First-principles data

Task: estimate the r²SCAN result for Y2ScGaC (P4/mmm).
Answer: bulk modulus K 91 GPa

Q: What does r²SCAN give for Ca2Zn2Si3 (#63)?
A: The bulk modulus K is 70 GPa.

Q: What does r2SCAN+rVV10 give for La6OsI10 (#2)?
A: The bulk modulus K is 17 GPa.

Task: estimate the r²SCAN result for YCu4Au (#216).
Answer: bulk modulus K 131 GPa

Task: estimate the r²SCAN result for HfNbMo4 (#65).
Answer: bulk modulus K 216 GPa

Task: estimate the r²SCAN result for rubidium ozonide (#14).
Answer: bulk modulus K 19 GPa

Q: What does r²SCAN give for Y4Pd2InGe4 (C2/m)?
A: The bulk modulus K is 95 GPa.

Task: estimate the r²SCAN result for Cu3GeSe2S2 (Fmm2).
Answer: bulk modulus K 79 GPa